Formula  Space group  Case  Method  Remark  CBM effective mass [m_e]  experimental value
C  Fd-3m  -  GFN1-xTB (tight binding)  -  0.37  electron mass 0.386 m_e (diamond, single crystal, conductivity, time-resolved cyclotron resonance)
Sn3GeO8  Cmmm  -3% uniaxial strain along [001], other dimensions held  GGA-PBE  -  0.20  -
AsB3O6  C2  -  LAK  -  1.15  -
Pb2TiSiO6  P4/mmm  -  GGA-PBEsol  doubtful  0.60  -